Calculated properties

Q: What does TM give for Bi$_{4}$In$_{2}$Ba$_{3}$ in C2/m, No. 12?
A: The density of states N(E) averaged over approximately E$_{F}$ ± 0.4 eV is 0.272 states/eV per atom.

Task: estimate the r²SCAN+SOC result for a Pb$_{As}$ center in Co$_{2}$Sc$_{5}$As in Fmmm, No. 69 (on 1 of 4 sublattice sites).
Answer: density of states N(E) averaged over approximately E$_{F}$ ± 0.4 eV 0.941 states/eV per atom

Task: estimate the MS-PBEl result for Sc replacing vanadium in WVS₄ in P3̄m1 (1 in every 6 substituted).
Answer: density of states N(E) averaged over approximately E$_{F}$ ± 0.4 eV 0.171 states/eV per atom, near-E$_{F}$ spin polarization 15.22 %, total spin moment m$_{s}$ of the cell 4.137 μ_B and largest on-site spin moment 1.015 μ_B

Q: What does r2SCAN give for a He$_{i}$[0] center in hexagonal close-packed barium metal (36 atoms per supercell)?
A: The density of states N(E) averaged over approximately E$_{F}$ ± 0.4 eV is 1.708 states/eV per atom.

Q: What does HSE06 give for a neutral Ta-on-Ti antisite in TiTaSb in I4/mmm (30-atom cell)?
A: The density of states N(E) averaged over approximately E$_{F}$ ± 0.4 eV is 0.443 states/eV per atom.

Task: estimate the r²SCAN+SOC result for Th3P4-type Pa$_{3}$As$_{4}$.
Answer: density of states N(E) averaged over approximately E$_{F}$ ± 0.4 eV 1.796 states/eV per atom

Q: What does HSE06 give for a v$_{Ag}$[0] center (next to 7 Ag, 2 Au and 3 Pd) in Ag$_{4}$AuPd in C2/m, No. 12 (36 atoms per supercell)?
A: The density of states N(E) averaged over approximately E$_{F}$ ± 0.4 eV is 0.227 states/eV per atom.

Q: What does mTASK give for In substituting for Zn (site 1 of 2) in Au8AgZn5 in I-4 (1 in 10)?
A: The density of states N(E) averaged over approximately E$_{F}$ ± 0.4 eV is 0.244 states/eV per atom.

Task: estimate the r2SCAN result for a Ge$_{Al}$ center in Al$_{2}$Ga$_{2}$La in I4/mmm, No. 139 (5.56% Ge doping).
Answer: density of states N(E) averaged over approximately E$_{F}$ ± 0.4 eV 0.416 states/eV per atom

Task: estimate the optB88-vdW result for Cu3Sn in P63/mmc.
Answer: density of states N(E) averaged over approximately E$_{F}$ ± 0.4 eV 0.257 states/eV per atom

Task: estimate the EV93 result for ZrHfCu$_{4}$Te$_{6}$ in Cm, No. 8.
Answer: density of states N(E) averaged over approximately E$_{F}$ ± 0.4 eV 0.109 states/eV per atom

Q: What does PBEsol give for Al$_{12}$PtIrCo$_{2}$ in Pm, No. 6?
A: The density of states N(E) averaged over approximately E$_{F}$ ± 0.4 eV is 0.600 states/eV per atom, the near-E$_{F}$ spin polarization is -21.80 %, the largest on-site spin moment is 1.044 μ_B and the mixing energy relative to CoPtAl$_{6}$ and CoIrAl$_{6}$ in the R3m structure is 5.934 meV per atom.

Q: What does PBEsol give for a Ta$_{Ni}$[0] center in Al$_{5}$Ni$_{2}$TaTi$_{2}$ in P4/mbm, No. 127 (40 atoms per supercell)?
A: The density of states N(E) averaged over approximately E$_{F}$ ± 0.4 eV is 0.622 states/eV per atom.

Task: estimate the r2SCAN result for ZnAu$_{4}$Ba$_{2}$Ge$_{3}$ in P-4m2, No. 115.
Answer: density of states N(E) averaged over approximately E$_{F}$ ± 0.4 eV 0.419 states/eV per atom

Task: estimate the r2SCAN result for Al$_{3}$SrSi in I4mm, No. 107.
Answer: density of states N(E) averaged over approximately E$_{F}$ ± 0.4 eV 0.372 states/eV per atom

Q: What does GAM give for Mg substituting for Cu (site 2 of 2) in Ni2Ag2Cu2Al9 in P3m1 (1 in 6)?
A: The density of states N(E) averaged over approximately E$_{F}$ ± 0.4 eV is 0.256 states/eV per atom.

Task: estimate the HISS result for Sn$_{3}$SiGe$_{4}$ in Cm, No. 8.
Answer: density of states N(E) averaged over approximately E$_{F}$ ± 0.4 eV 0.033 states/eV per atom

Task: estimate the HSE03 result for IrTi$_{2}$Ge$_{2}$ in P4/mnc, No. 128.
Answer: density of states N(E) averaged over approximately E$_{F}$ ± 0.4 eV 0.530 states/eV per atom

Task: estimate the PBEsol result for a Si$_{As}$ center in Pd$_{5}$ScAs in P4/mmm, No. 123 (on 1 of 4 sublattice sites).
Answer: density of states N(E) averaged over approximately E$_{F}$ ± 0.4 eV 0.209 states/eV per atom

Task: estimate the HSE06 result for P substituting for C in Hf2CSb in R-3m (1 in 7).
Answer: density of states N(E) averaged over approximately E$_{F}$ ± 0.4 eV 0.399 states/eV per atom

Task: estimate the MGGAC result for TiMnAgS$_{4}$ in Imma, No. 74.
Answer: density of states N(E) averaged over approximately E$_{F}$ ± 0.4 eV 0.314 states/eV per atom and largest on-site spin moment 3.686 μ_B

Q: What does r²SCAN+SOC give for ScTiNi in P-62m?
A: The density of states N(E) averaged over approximately E$_{F}$ ± 0.4 eV is 0.774 states/eV per atom.

Task: estimate the PBEsol result for CoAuCuSn3 in P-3m1.
Answer: density of states N(E) averaged over approximately E$_{F}$ ± 0.4 eV 0.508 states/eV per atom

Q: What does PBEsol give for Mn2FeInN in P4/mmm (remark: doubtful: it relaxed to a cell whose proportions differ from the given one's by over 8%)?
A: The density of states N(E) averaged over approximately E$_{F}$ ± 0.4 eV is 0.933 states/eV per atom, the near-E$_{F}$ spin polarization is -8.88 % and the largest on-site spin moment is 1.214 μ_B.

Task: estimate the r2SCAN result for Al$_{4}$Ta$_{2}$Ti$_{8}$C$_{5}$Cl in R3m, No. 160 (intermediate pair configuration).
Answer: density of states N(E) averaged over approximately E$_{F}$ ± 0.4 eV 0.408 states/eV per atom

Task: estimate the optB88-vdW result for WHfSi in Pnma, No. 62.
Answer: density of states N(E) averaged over approximately E$_{F}$ ± 0.4 eV 0.394 states/eV per atom

Task: estimate the N12 result for a neutral missing Te atom in AuBi₂Te in R3̄m (28-atom host supercell).
Answer: density of states N(E) averaged over approximately E$_{F}$ ± 0.4 eV 0.420 states/eV per atom

Task: estimate the HSE06 result for a v$_{Ti}$[0] center in a sheet of MnTi$_{2}$Te$_{6}$ (27 atoms per supercell).
Answer: density of states N(E) averaged over approximately E$_{F}$ ± 0.4 eV 0.302 states/eV per atom, near-E$_{F}$ spin polarization 12.07 %, total spin moment m$_{s}$ of the cell 8.379 μ_B and largest on-site spin moment 3.687 μ_B

Task: estimate the HSEsol result for SnTiScN in P-3m1, No. 164.
Answer: density of states N(E) averaged over approximately E$_{F}$ ± 0.4 eV 0.364 states/eV per atom

Q: What does r2SCAN give for Ta substituting for Ti in Ti2CoPd in P4/mmm (1 in 16) (remark: doubtful)?
A: The density of states N(E) averaged over approximately E$_{F}$ ± 0.4 eV is 0.875 states/eV per atom, the near-E$_{F}$ spin polarization is 19.01 %, the total spin moment m$_{s}$ of the cell is 4.938 μ_B and the largest on-site spin moment is 1.318 μ_B.

Q: What does r²SCAN+SOC give for S substituting for Cl in Rb2NbCl6 in Fm-3m (1 in 24)?
A: The density of states N(E) averaged over approximately E$_{F}$ ± 0.4 eV is 0.676 states/eV per atom.

Task: estimate the PBEsol result for a Be$_{Co}$ center in inverse Heusler CoFe$_{2}$Ge (on 1 of 8 sublattice sites).
Answer: density of states N(E) averaged over approximately E$_{F}$ ± 0.4 eV 0.629 states/eV per atom, near-E$_{F}$ spin polarization -1.61 % and largest on-site spin moment 2.659 μ_B